Calculated properties

## YRuAl [Pbcm]
r2SCAN results
imaginary dielectric function ε_2 (interband only) at 0.5 eV: 52
imaginary dielectric function ε_2 (interband only) at 0.75 eV: 35
imaginary dielectric function ε_2 (interband only) at 1 eV: 34
imaginary dielectric function ε_2 (interband only) at 1.25 eV: 32
imaginary dielectric function ε_2 (interband only) at 1.5 eV: 26
imaginary dielectric function ε_2 (interband only) at 2 eV: 19

## Ca3RhC4 [C2/m]
r2SCAN results
DOS at E_F: 0.20 per eV per atom

## Ti2MoTc3 [P4/mmm]
r2SCAN results
free-carrier plasma frequency: 5.46 eV
Fermi-surface rms average of v_F: 4.83 ×10⁵ m/s
figure of merit ρ_0λ: 9.64 ×10⁻¹⁶ Ω m²
lowest plasma frequency ω_p: 4.88 eV
highest plasma frequency ω_p in any direction: 5.73 eV
ρλ product along the best axis: 9.12 ×10⁻¹⁶ Ω m²

## PbIr4S8 [C2]
r2SCAN results
DOS at E_F with SOC: 0.11 per eV per atom